Simulation summary

## BaCuRh2 in R-3m
PBEsol results
lowest zone-center optical phonon frequency (negative if imaginary): 42.45 cm^-1
phonon-limited in-plane resistivity ρab at 300 K: 38.40 μΩ cm
c-axis resistivity due to electron-phonon scattering at 300 K: 604.5 μΩ cm
electron-phonon coupling strength λ: 0.323
electron mean free path at 300 K: 5.816 nm

## In3Al2PSb4 in R3m, +1% biaxial strain in the (0001) plane
PET-OMat-S (machine-learned potential) results
lowest zone-center optical phonon frequency (negative if imaginary): 25.96 cm^-1

## AgNaTe in P4/nmm
PET-OMAD-S (machine-learned potential) results
lowest zone-center optical phonon frequency (negative if imaginary): 27.43 cm^-1

## Cl4HgTi2 in C2/m, at 1.5 GPa
LDA results
lowest zone-center optical phonon frequency (negative if imaginary): 23.62 cm^-1

## CaO6PdSb2 in R3, constrained to the CaPdBi2O6 lattice
r2SCAN results
lowest zone-center optical phonon frequency (negative if imaginary): 82.82 cm^-1
average ε∞: 6.108
isotropically averaged refractive index n(λ → ∞): 2.471

## ordered Cd0.8Zn0.2Se0.2Te0.8 in I-4m2, (001)-plane biaxial strain: -0.75%
r2SCAN results
lowest zone-center optical phonon frequency (negative if imaginary): 29.32 cm^-1

## MoPt2-type Pt2W
HSE06 results
lowest zone-center optical phonon frequency (negative if imaginary): 114.1 cm^-1

## CuF3 (copper(III) fluoride) in R-3c, +2.4% (10-10) biaxial strain, out-of-plane dimension fixed
r2SCAN results
lowest zone-center optical phonon frequency (negative if imaginary): 78.49 cm^-1